We ran r2SCAN+rVV10 on O-deficient orthorhombic Pca2_1 HfO2 with uncompensated vacancies on 1.56% of the O sites ((001) film at +2% biaxial strain, Hf32O63 cell, uniform polarization reversal with the polar and spacer layers swapping roles) and found that its transition-state cell volume normalized per cation site is 34.21 Å³ and its theoretical VBM–CBM gap (at the transition state) is 1.91 eV.

We ran r2SCAN+rVV10 on wurtzite Al0.67Sc0.33N with Zn on 2.08% of the cation sites and Hf on 2.08% of the cation sites (stress-free, one quasi-random Al30Sc16HfZnN48 cell) and found that its unit-cell volume per cation site is 23.23 Å³, its axial ratio is 1.525 and its average internal structural parameter u is 0.3965.

We ran r2SCAN+rVV10 on polar orthorhombic (Pca21) ZrO2 with Y on 12.5% of the cation sites and Nb on 12.5% of the cation sites (mechanically free, single SQS configuration Zr24Y4Nb4O64, uniform polarization flip, spacer layers turn polar and polar layers turn into spacers) and found that its transition-state cell volume normalized per cation site is 34.39 Å³ and its theoretical VBM–CBM gap (at the transition state) is 3.63 eV.

When defective WZ AlN ([V_cation] = 4.17% of cation sites, [V_N] = 4.17% of N sites, mutually compensating) (unstressed, Al46N46 simulation cell, collective (uniform) polarization switching through a layered hexagonal intermediate structure) is calculated with r2SCAN+rVV10, the transition-state cell volume normalized per cation site is 19.70 Å³, the (c/a)_TS is 1.300 and the theoretical VBM–CBM gap (at the transition state) is 1.92 eV.

We ran r2SCAN+rVV10 on polar orthorhombic (Pca21) Hf0.5Zr0.5O2 with Ge on 9.38% of the cation sites (stress-free, one quasi-random Zr15Hf14Ge3O64 cell) and found that its unit-cell volume per cation site is 33.38 Å³ and its mean displacement of the anions along the polar axis from the cubic fluorite positions is 0.213 Å.

When polar orthorhombic (Pca21) HfO2 with Sr on 3.12% of the cation sites and compensating vacancies on 1.56% of the O sites ((111)-oriented film at -2% epitaxial strain, biaxial, one Hf31SrO63 special quasirandom structure, uniform switching through the t-phase) is calculated with r2SCAN+rVV10 (remark: the tetragonal structure is distorted), the transition-state cell volume normalized per cation site is 33.34 Å³ and the theoretical VBM–CBM gap (at the transition state) is 4.48 eV.

We ran r2SCAN+rVV10 on w-GaN:B with B at 8.33% of cation sites ((0001) film, equibiaxial strain 0%, one SQS realization, cell contents Ga44B4N48) and found that its unit-cell volume per cation site is 21.54 Å³, its axial ratio is 1.630, its average internal structural parameter u is 0.3770 and its mean biaxial stress (tension positive) is 0.0 GPa.

When wurtzite AlN co-doped with Ca (4.17% of cation sites) and Ge (4.17% of cation sites) (fully relaxed, single Al44Ca2Ge2N48 SQS) is calculated with r2SCAN+rVV10, the unit-cell volume per cation site is 21.27 Å³, the axial ratio is 1.601 and the average internal structural parameter u is 0.3819.